When AlBrI* → AlBr* + I* on the Al-terminated Al3Ta(110) surface is calculated with rev-vdW-DF2, the Al-I bond length in the transition state (breaking bond) is 5.01 angstrom, the ν‡ (magnitude of the imaginary frequency, fixed slab) is 18 1/cm, the net Bader charge of the adsorbate at the transition state is -0.65 e and the ZPE correction to the forward barrier is -0.01 eV.

We ran rev-vdW-DF2 on AlI* → Al* + I* on Al-terminated Al3Ti(110) and found that its Al-I bond length in the transition state (breaking bond) is 3.02 angstrom, its ν‡ (magnitude of the imaginary frequency, fixed slab) is 34 1/cm, its net Bader charge of the adsorbate at the transition state is -0.48 e and its ZPE correction to the forward barrier is -0.01 eV.

We ran rev-vdW-DF2 on Al(CH3)I* dissociation to Al(CH3)* + I* on the (110) face of the γ phase of TiAl, Al-terminated and found that its Al-I bond length in the transition state (breaking bond) is 3.19 angstrom, its ν‡ (magnitude of the imaginary frequency, fixed slab) is 20 1/cm, its net Bader charge of the adsorbate at the transition state is -0.66 e and its ZPE correction to the forward barrier is 0.00 eV.